compound  symmetry  case  functional  remark  result
Ti(OiPr)4 adsorbed on amorphous InGaZnO4 with 6.9 OH per nm²  -  coverage 0.43 per nm², intact  rev-vdW-DF2//r2SCAN+rVV10  not checked against measurements; partly dissociated, with a bond stretched by over 18%; one small patch, and a learned potential made the glass; the surface is metastable, as it has a lower form; a bond of the surface opens  binding energy to the surface (negative if bound) -2.29 eV
bare m-HfO₂(1̄11) surface  -  Si atom (in H6NSi2; bonded to 3 H and N; one of 2 alike) of reacted trisilylamine (split into SiH3 (on O) and H6NSi2 (on Hf)), coverage 0.76 per nm²  r2SCAN ΔSCF on r2SCAN+rVV10 geometries  not checked against measurements; other products may be lower  Si 2p3/2 BE shift from the gas-phase SiH₃(NSi₂H₆) value for Si with bonds to 3 H and N -1.16 eV; initial-state part of the Si 2p3/2 shift (relative to Si bonded to 3 H and N in gaseous SiH3(NSi2H6)) 0.19 eV; final-state (screening) part of the Si 2p3/2 shift (relative to Si bonded to 3 H and N in gaseous SiH3(NSi2H6)) -1.35 eV
the fcc Rh(111) / 4 atomic planes of hcp Re(0001) / fcc Rh(111) junction  -  listed from the bottom up, strained by up to 1.7%, close-packed rows parallel, the two leads aligned  DFT-r2SCAN  an idealized interface; a lower structure may exist  electrons lost per unit area by the lower Rh (Bader analysis, negative if gained) -3.0 e/nm²; net Bader charge per unit area of the Re 6.0 e/nm²; net sheet charge density of the upper Rh (Bader partitioning) -3.0 e/nm²
Ti  P63/mmc  in tension along [10-10], other stresses relaxed  DFT-r2SCAN  this method missed its lab check; in r2SCAN the structure is unstable, or nearly so, even before it's strained; run without spin, though a magnetic state lies lower at the highest stress; sensitive to the electronic smearing; earlier instabilities weren't tested  ideal tensile strength (first maximum of the true stress) 12.4 GPa; theoretical strength as a fraction of the modulus of elasticity E 0.088
RuCp2 adsorbed on bare CoSi2(111), ending in a Si-Co-Si trilayer  -  coverage 0.91 per nm², intact  vdW-DF2  not checked against measurements  binding energy to the surface (negative if bound) -0.53 eV
m-ZrO₂  -  substitutional C on the O site (C_O), charge +2, spin 1, on the O site with 3 Zr at a mean 2.09 Å, about C1 symmetry, nucleus: O with 4 Zr at 2.13 to 2.32 Å, 2.58 Å from the atom with the most spin  r2SCAN on HSE06 geometries  this charge is never the stable one; the ground state is unsure  ¹⁷O CQ -0.94 MHz; site spin magnetisation (Voronoi-cell integration) 0.041 electrons
scandium-doped tetragonal Hf₀.₅Zr₀.₅O₂ (space group P42/nmc) with Sc on 6.25% of its cation sites and compensating vacancies on 1.56% of its O sites  -  clamped to the polar phase's (001) plane at -1% biaxial strain, in its own lowest orientation, one quasi-random Hf15Zr15Sc2O63 cell  DFT (LDA)  the same calculation in r2SCAN+rVV10 missed its lab check  mean static relative permittivity at constant strain 42.2; static permittivity normal to the film at fixed strain, with its fourfold axis in the film's plane 54.9; minimum principal value of the static relative permittivity tensor at fixed strain 20.2; intermediate principal value of the clamped static dielectric tensor 48.3; maximum principal value of the clamped static dielectric tensor (constant strain) 58.0
B/P co-doped amorphous silica (3 B and 2 P per 14 Si, Si₂₈B₆P₄O₇₅ supercell)  -  one CH4 molecule, at one cell's lowest site, centred 2.93 Å from the nearest atom of the undisturbed glass, closest contact H to O 2.55 Å  rev-vdW-DF2 on r2SCAN+rVV10 geometries  not checked against measurements; the glass is a bond-switching model  energy of solution from the gas phase (negative if energetically favourable) -0.23 eV
the reaction CH3C(C)O* → CH3CO* + C* on Ru(0001)  -  -  RPBE//rev-vdW-DF2  not checked against measurements  reaction energy E_rxn, non-interacting separate adsorbates -0.12 eV
YAgPb  P-62m  r2SCAN structure  HSE06 + Boltzmann transport with a constant mean free path  not checked against measurements  three-axis average of the transverse orbital MR at a field-mean free path product of 100 T nm 4.4 %; three-axis average of the transverse orbital MR at a field-mean free path product of 1000 T nm 130 %; longitudinal orbital MR (three-axis average, field × mean free path = 100 T nm) 1.2 %; longitudinal orbital MR (three-axis average, field × mean free path = 1000 T nm) 19 %
amorphous In-Ga-Zn oxide (In:Ga:Zn = 1:3:6)  -  Zn atom (neighbours O at 1.85, 1.86 and 1.98 Å; nearest metal Zn at 2.73 Å; 2.29 Å from the defect) at an O vacancy (charge +1; the missing O was bonded to 1 Ga and 2 Zn; nearest metals Zn at 1.7 Å, Ga at 1.7 Å, Zn at 2.3 Å, Zn at 2.6 Å and Ga at 3.3 Å)  LAK on r2SCAN geometries  a learned potential made the glass; this form is never the stable one in HSE06  s-projected atomic spin population (PAW sphere) -0.002 electrons; np↑ − np↓ within the atomic PAW sphere -0.001 electrons; atomic d spin population ρd within the PAW radius 0.005 electrons
a-In-Ga-O (cation ratio In:Ga = 3:1)  -  In atom (bonded to 5 O and 1 H; to 6 O without the defect; 2.05 Å from the defect) at interstitial H (charge -1; as H on metal; nearest metals In at 1.8 Å, In at 2.0 Å, Ga at 3.3 Å, Ga at 3.4 Å and Ga at 3.5 Å)  DFT-r2SCAN  such values missed their lab check, which had only other elements; a learned potential made the glass; usually not the lowest form at this charge; includes a lasting rearrangement of the glass  indium-115 quadrupolar coupling C_Q -132 MHz; EFG asymmetry parameter η 0.85
free-standing (111) slab of polar orthorhombic (Pca21) Hf₀.₅Zr₀.₅O₂ with 5 cation layers  -  polar axis c, Hf and Zr in alternate planes, at +1.5% biaxial strain, bare  one-shot HSE06 on r2SCAN+rVV10 orbitals and geometries  this method missed its lab check; the k-mesh can miss a band edge  IE from the bulk valence band edge (P⁺ face) 7.38 eV; bulk-referenced ionization potential of the negatively polarized surface 8.67 eV
TiO₂:P,N (α-PbO₂ structure, 1 P_Ti and 1 N_O per cell of 8 f.u.)  -  lowest arrangement found, stress-free  r2SCAN+rVV10  this method missed its lab check; these methods wrongly put other TiO2 phases below rutile; the α-PbO2-type cell's phonons weren't tested  relative phase energy E − E(rutile) 24.4 meV per formula unit
adsorbed cyclo[CH(CH₂CH₃)CH₂CH₂CH₂CH₂] on the Si-terminated IrSi(011) surface (axes b < a < c)  -  -  detailed balance with unit sticking on optB88-vdW//rev-vdW-DF2  the same calculation in rev-vdW-DF2 missed its lab check on binding energies  common logarithm of the desorption rate coefficient k_des in s⁻¹ at 200 °C 8.7; common logarithm of the desorption rate coefficient k_des in s⁻¹ at 300 °C 10.1; common logarithm of the desorption rate coefficient k_des in s⁻¹ at 400 °C 11.0
isolated I⁰–Pt⁰ atom pair  -  lowest electronic state found, relative to the separate atoms  scalar-relativistic ωB97M-V  not checked against measurements  interaction energy at a separation of 0.4 Å 8803.0 eV; interaction energy at a separation of 0.45 Å 6136.9 eV; interaction energy at a separation of 0.5 Å 4434.0 eV; interaction energy at a separation of 0.6 Å 2480.9 eV; interaction energy at a separation of 0.7 Å 1434.3 eV; interaction energy at a separation of 0.8 Å 855.7 eV